Q: What does LAK on r2SCAN geometries give for Hf-doped MgZnO₂ (Pmc2₁), 12.5% Hf_Zn, 2.6×10²¹ cm⁻³ (ordered alloy supercell, periodic charge-neutral doping, pristine r2SCAN lattice constants, SOC not included) (remark: not checked against measurements; the host is distorted throughout the cell; one dopant per cell can't show mixed charge states)?
A: The number of free carriers each dopant contributes to the host bands is 0.00.

Q: What does LAK on r2SCAN geometries give for GaAs (F-43m) at 6.25% Sb occupancy of the As site (1.4×10²¹ Sb atoms per cm³) (regularly spaced neutral dopants, constrained to the pristine r2SCAN cell, no SO coupling) (remark: not checked against measurements)?
A: The number of free carriers each dopant contributes to the host bands is 0.00.